First-principles data

When an O atom (bonded to 2 In and 1 Zn; 3.13 Å from the defect) at an O vacancy holding one H (charge -1; as H on metal; the missing O was bonded to 3 Ga; nearest metals Ga at 1.9 Å, Ga at 2.4 Å, Ga at 2.5 Å, Ga at 2.7 Å and Zn at 3.4 Å) in amorphous InGaZnO4 (cooled at 3 K/ps) is calculated with LAK on r²SCAN geometries (remark: such values missed their lab check; a learned potential made the glass; it may ionize in a larger cell; metals trap two of the electrons, and in HSE06 such forms are almost never as stable as charge +1), the ¹⁷O quadrupolar coupling constant C_Q is 6.14 MHz.